Calculated properties

bare CoSi2(111), ending in a Si-Co-Si trilayer, ordered monolayer of the thiol C18H38S (R-SH → RS* + ½ H2, R = octadecyl), 3.28 molecules/nm², 2 per cell by r²SCAN+rVV10 on rev-vdW-DF2 geometries (remark: this kind of calculation missed its lab check; such changes were mostly too negative) => overlayer-induced change in work function ΔW -1.71 eV
unmodified RuAl (110) surface, ordered monolayer of the alcohol C10H5F17O (R-OH → RO* + ½ H2, R = 1H,1H,2H,2H-perfluorodecyl), 3.19 molecules/nm², 2 per cell by r²SCAN+rVV10 on rev-vdW-DF2 geometries (remark: this kind of calculation missed its lab check; r2SCAN+rVV10's magnetism here may be an artefact; such changes were mostly too negative) => overlayer-induced change in work function ΔW -0.15 eV
unmodified GaN (10-10) surface, ordered monolayer of the thiol C10H5F17S (R-SH → RS* + H*, R = 1H,1H,2H,2H-perfluorodecyl, H* on a surface anion), 2.43 molecules/nm², 2 per cell by r²SCAN+rVV10 on rev-vdW-DF2 geometries (remark: this kind of calculation missed its lab check; such changes were mostly too negative) => coating-induced vacuum level shift without band bending 0.26 eV
clean wurtzite ZnO(10-10), ordered monolayer of the phosphonic acid C6H7O3P (R-PO(OH)2 → RPO3H* + H*, R = phenyl, H* on a surface anion), 2.39 molecules/nm², 2 per cell by rev-vdW-DF2 (remark: this kind of calculation missed its lab check; such changes were mostly too negative; protons moved, so the layer isn't quite the equation's product) => coating-induced vacuum level shift without band bending -0.17 eV
bare NiAl(110), ordered monolayer of the phosphonic acid C7H9O3P (R-PO(OH)2 → RPO3H* + ½ H2, R = benzyl), 4.33 molecules per nm², 2 per cell by optB88-vdW on rev-vdW-DF2 geometries (remark: this kind of calculation missed its lab check; such changes were mostly too negative; noisy by about 0.05 eV) => overlayer-induced change in work function ΔW -1.65 eV
unmodified AlN (10-10) surface, ordered monolayer of the carboxylic acid C13H23F3O2 (R-COOH → RCOO* + H*, R = 12,12,12-trifluorododecyl, H* on a surface anion), 2.59 molecules/nm², 2 per cell by optB88-vdW on rev-vdW-DF2 geometries (remark: this kind of calculation missed its lab check; such changes were mostly too negative) => coating-induced vacuum level shift without band bending -1.06 eV
pristine Ti(0001), ordered monolayer of the thiol C18H38S (R-SH → RS* + ½ H2, R = octadecyl), 3.85 molecules/nm², 2 per cell by rev-vdW-DF2 (remark: this kind of calculation missed its lab check; r2SCAN+rVV10's magnetism here may be an artefact; such changes were mostly too negative; without spin, though the layer may be magnetic) => overlayer-induced change in work function ΔW -1.73 eV
bare rutile SnO2(110), ordered monolayer of the thiol C6H5F9S (R-SH → RS* + H*, R = 1H,1H,2H,2H-perfluorohexyl, H* on a surface anion), 2.33 molecules/nm², 1 per cell by r²SCAN+rVV10 on rev-vdW-DF2 geometries (remark: this kind of calculation missed its lab check; sensitive to the slab's thickness; such changes were mostly too negative) => coating-induced vacuum level shift without band bending -0.14 eV
pristine Al(111), ordered monolayer of the amine C6H7N (R-NH2 → RNH2*, R = phenyl), 3.63 molecules/nm², 1 per cell by r²SCAN+rVV10 on rev-vdW-DF2 geometries (remark: this kind of calculation missed its lab check; such changes were mostly too negative; a thicker slab binds a little more weakly) => overlayer-induced change in work function ΔW -1.92 eV
unmodified TiN (100) surface, ordered monolayer of the thiol C6HF5S (R-SH → RS* + ½ H2, R = pentafluorophenyl), 3.2 molecules/nm², 2 per cell by optB88-vdW on rev-vdW-DF2 geometries (remark: this kind of calculation missed its lab check; such changes were mostly too negative; noisy by about 0.05 eV) => overlayer-induced change in work function ΔW 2.25 eV
bare rutile TiO2(110), ordered monolayer of the carboxylic acid C5H10O2 (R-COOH → RCOO* + H*, R = butyl, H* on a surface anion), 5.23 molecules/nm², 2 per cell by r²SCAN+rVV10 on rev-vdW-DF2 geometries (remark: this kind of calculation missed its lab check; sensitive to the slab's thickness; such changes were mostly too negative; not every molecule is bonded to the surface; protons moved, so the layer isn't quite the equation's product) => coating-induced vacuum level shift without band bending -2.08 eV
pristine Pd(111), ordered monolayer of the thiol C4H10S (R-SH → RS* + ½ H2, R = butyl), 4.36 molecules/nm², 2 per cell by optB88-vdW on rev-vdW-DF2 geometries (remark: this kind of calculation missed its lab check; r2SCAN+rVV10's magnetism here may be an artefact; such changes were mostly too negative; noisy by about 0.05 eV) => overlayer-induced change in work function ΔW -1.68 eV